Calculated properties

| compound | symmetry | system | theory | remark | theoretical band gap [eV] | measured |
|---|---|---|---|---|---|---|
| BeCo3W2 | #194 | - | DFT-r2SCAN | - | 0.00 | - |
| HfO4W | #4 | - | r²SCAN+U | - | 0.97 | - |
| Hg3K4Na2PbSn2 | #63 | - | HSE06 with spin-orbit coupling | - | 0.46 | - |
| EuTiCr3As5 | P4/nmm | - | DFT-r2SCAN | - | 0.00 | - |
| Ba2Sr6Ti5Re3O24 | Cmm2 | - | r²SCAN+U | - | 0.00 | - |
| Na4Sr4Ti3GeRu4O24 | P-43m | - | DFT-HSE06 | - | 1.07 | - |
| Ca2MoN4V | #194 | - | DFT-r2SCAN | - | 0.00 | - |
| AlO4P | #4 | - | r²SCAN0 | - | 8.57 | AlO4P (phase not stated): optical gap = 8.1 eV |
| Sc2Ag3Ge3 | Pmmn | - | DFT-r2SCAN | - | 0.00 | - |
| BaN4Ti2Zn | #182 | - | DFT-r2SCAN | - | 2.34 | - |
| Rb4S3Se | #65 | start: HSE06 | GW (G0W0 from HSE06) | - | 4.03 | - |
| HfSe | #164 | non-spin-polarized | r²SCAN+rVV10 | - | 0.00 | - |
| NaNbO3 | I41 | - | DD-r²SCANH with spin-orbit coupling | - | 6.41 | NaNbO3 (Pbcm): band gap = 3.4 eV (photoconductivity) |
| As4MgSiSnZn | #82 | - | r²SCAN+rVV10 | - | 1.27 | - |
| LaBiRuO5 | Imm2 | - | r²SCAN+rVV10 | - | 0.48 | - |
| S4Tm2Yb | #62 | - | DFT-r2SCAN | 4f levels left out | 0.00 | - |
| LaAlO3 | C2/c | - | r²SCANh | - | 6.08 | LaAlO3 (perovskite): band gap = 5.6 eV (d-state bandgap) |
| Cu8Ga3Ti5 | #221 | - | DFT-r2SCAN | - | 0.00 | - |
| AlBiMnSc2 | #10 | - | r²SCAN+rVV10 | - | 0.00 | - |
| BO3Y | #62 | - | DFT-HSE06 | - | 6.67 | - |
| HfS5SnSr | #11 | - | DFT-r2SCAN | - | 1.07 | - |
| MoO7Zr2 | #4 | - | r²SCAN+rVV10 | - | 2.08 | - |
| CoMn3Sb5 | #36 | - | r²SCAN+rVV10 | - | 0.00 | - |
| O3Ru2 | #60 | - | DFT-r2SCAN | - | 0.35 | - |